| compound | space group | case | theory | remark | result |
|---|---|---|---|---|---|
| a shorted capacitor of wurtzite Al0.86Sc0.14N (0001) between Pt(111) electrodes | - | 8 cation planes thick, ordered alloy with zigzag chains of the rarer cation, fcc Pt strained to fit the film, abrupt single-domain model | LDA on r2SCAN+rVV10 geometries | not checked against measurements | out-of-plane electric field E_z inside the film (negative if antiparallel to P) 1.0 MV/cm |
| O vacancy with added H near the interface of SiO2 on 4H-SiC(11-20) | - | distance from interface 1 into the amorphous SiO2: 0.6 Å | HISS | one site in one model; the passivant doesn't stay bonded at the defect; not checked against measurements | E_b(H) at constant q = +2 (vs. free H atom, E_b > 0 means bound) 2.66 eV; E_b(H) at constant q = +1 (vs. free H atom, E_b > 0 means bound) 3.62 eV; E_b(H) at constant q = 0 (vs. free H atom, E_b > 0 means bound) 1.98 eV; binding energy with respect to free atomic hydrogen (positive when bound) for E_F at the valence band edge of 4H-SiC 3.29 eV; hydrogen binding energy referenced to the isolated atom (Fermi energy at the center of the 4H-SiC bandgap, positive if favorable) 2.11 eV; binding energy relative to an isolated H atom with the Fermi level at the conduction band minimum of 4H-SiC (positive = bound) 3.55 eV |
| 4H-SiC | P63mc | Fe on Si's site, 4H polytype, charge -1, spin 5/2, on the hexagonal site of Si, about C3v symmetry | PBEsol on HSE06 geometries | - | net unpaired spin on all carbon atoms combined 1.04 electrons; net unpaired spin on all iron atoms combined 3.54 electrons; net unpaired spin on all silicon atoms combined 0.42 electrons |
| the gas-phase protolysis MoO2Br2 + (CH3)3CNH2 → MoO2((CH3)3CNH)Br + HBr | - | - | transition-state theory with Eckart tunneling on PW6B95-D3(BJ)//ωB97X-D3(BJ) | the same calculation in ωB97M-V missed its lab check on rates | log₁₀[k_∞(100 °C)/(cm³ molec⁻¹ s⁻¹)] -21.0; log₁₀[k_∞(200 °C)/(cm³ molec⁻¹ s⁻¹)] -19.8; log₁₀[k_∞(300 °C)/(cm³ molec⁻¹ s⁻¹)] -19.1; log₁₀[k_∞(400 °C)/(cm³ molec⁻¹ s⁻¹)] -18.5 |